Calculated properties

| compound | symmetry | case | theory | result |
|---|---|---|---|---|
| TaNbC2 | P-6m2 | ε_biax = +0.8% in the (0001) plane | PET-OMat-S (machine-learned potential) | lowest Γ-point phonon frequency excluding acoustic modes (imaginary reported as negative) 184.2 cm^-1 |
| cubic perovskite SrNbO3 | - | -1% uniaxial strain parallel to [110] | DFT-PBE | lowest Γ-point phonon frequency excluding acoustic modes (imaginary reported as negative) 80.31 cm^-1 |
| Li2WO4 | Fd-3m | +2.4% (001) biaxial strain, out-of-plane dimension fixed | DFT-PBEsol | lowest Γ-point phonon frequency excluding acoustic modes (imaginary reported as negative) 87.75 cm^-1; one-third of the trace of the high-frequency dielectric tensor 3.331 |
| Zr3Ti3In2C2 | P-4m2 | - | SevenNet-l3i5 (machine-learned potential) | lowest Γ-point phonon frequency excluding acoustic modes (imaginary reported as negative) 89.62 cm^-1 |
| Ga3AlAs4 | Amm2 | under an applied pressure of 8 GPa | DFT (LDA) | lowest Γ-point phonon frequency excluding acoustic modes (imaginary reported as negative) 42.46 cm^-1 |
| YAlO3 | R-3c | - | DFT (r2SCAN) | lowest Γ-point phonon frequency excluding acoustic modes (imaginary reported as negative) 32.87 cm^-1 |
| NbTiSi4 | Amm2 | - | PET-OMat-S (machine-learned potential) | lowest Γ-point phonon frequency excluding acoustic modes (imaginary reported as negative) 147.7 cm^-1 |
| hexagonal CdTe | - | - | DFT (r2SCAN) | lowest Γ-point phonon frequency excluding acoustic modes (imaginary reported as negative) 28.28 cm^-1 |
| InGaS2 | - | 2D form | PET-OMat-S (machine-learned potential) | lowest Γ-point phonon frequency excluding acoustic modes (imaginary reported as negative) 45.21 cm^-1 |
| RbLaS2 | R-3m | - | DFT (r2SCAN) | lowest Γ-point phonon frequency excluding acoustic modes (imaginary reported as negative) 67.85 cm^-1 |
| half-Heusler CaAuBi | - | - | PBE+D3 | lowest Γ-point phonon frequency excluding acoustic modes (imaginary reported as negative) 90.22 cm^-1 |
| wurtzite SnC | P63mc | -0.75% biaxial strain in the (0001) plane | DFT-PBE | lowest Γ-point phonon frequency excluding acoustic modes (imaginary reported as negative) 96.65 cm^-1 |